Calculated properties

r2SCAN+rVV10 run on a shorted capacitor of polar (Pca21) HfO2 (001) between Ti-ended TiN(111) electrodes, 8 cation planes thick, rock-salt TiN strained to fit the film, abrupt single-domain model, polarization counted from cubic fluorite, with 1 O removed for each outermost cation at its top interface, at the bottom electrode (remark: this method missed its lab check; includes any change in the interface's bonding) finished: screening length λ_eff = -0.023 Å
r2SCAN+rVV10 run on ferroelectric Pca2_1 ZrO2(001) film sandwiched between Ti-terminated TiN(111) electrodes under short-circuit conditions, 8 cation planes thick, rock-salt TiN strained to fit the film, abrupt single-domain model, polarization counted from cubic fluorite, with 1/2 H added for each outermost cation at its top interface, at the top electrode (remark: this method missed its lab check; a band edge is near the Fermi level in r2SCAN+rVV10, so carriers may spill into the film; includes any change in the interface's bonding) finished: screening length λ_eff = 0.006 Å